Computed values

Crystal	System	Method	Remark	⁶⁷Zn C_Q [MHz]	EFG tensor asymmetry
amorphous oxide of Ga and Zn in the atomic ratio 1:5	Zn atom (bonded to 4 O; to 5 O without the defect; 2.86 Å from the defect) at interstitial H (charge +1; as a hydroxyl; nearest metals Ga at 2.5 Å, Zn at 2.6 Å, Zn at 2.9 Å, Zn at 2.9 Å and Zn at 3.0 Å)	r2SCAN	such values missed their lab check; a learned potential made the glass; the sign means little, as η is near 1	-29.2	0.99